crystal  space group  functional  remark  highest-frequency Γ mode without LO–TO splitting [cm^-1]
Mn₂Ge  P6̄2m, #189  MACE-MPA-0 (machine-learned potential)  doubtful: it relaxed to a cell whose proportions differ from the given one's by over 8%; without LO-TO splitting  270
Ca₂CN₂H₂  P3̄m1, #164  AM05  without LO-TO splitting  2128
Co₂Pd₃  Cmmm, #65  r²SCAN  without LO-TO splitting  281
ZrHf2N  P4/nmm  HSE12s  without LO-TO splitting  516